r2SCAN+rVV10 run on stepped H-covered Si(001)-(2×1) with SB steps of the nonrebonded type, reaction SiHCl(g) + H* → SiH2Cl* (insertion in a surface bond) at a surface Si atom at a step's edge, 4.73 nm² cell finished: d(Si–Si) at the TS (bond formed) = 2.38 Å, R(Si-H) in the transition-state geometry, new bond = 1.67 Å, d(Si–H) at the TS (bond cleaved) = 1.77 Å, νi(TS), lower bound = 255 cm⁻¹